tetragonal SrTiO3 (space group No. 140), ruthenium substituting for titanium (Ru_Ti), charge +2, spin 1, about C1 symmetry, nucleus: Sr with 12 O at 2.65 to 2.86 Å, 3.4 Å from the atom with the most spin by HSE06 (remark: some of the distortion may be the host's own; the isotropic part lacks core polarization) -> ⁸⁷Sr hyperfine principal value A1 (ordered by increasing magnitude) -0.51 MHz, strontium-87 hyperfine tensor eigenvalue with the middle absolute value -0.62 MHz, ⁸⁷Sr hyperfine principal component Azz (largest in magnitude) -1.12 MHz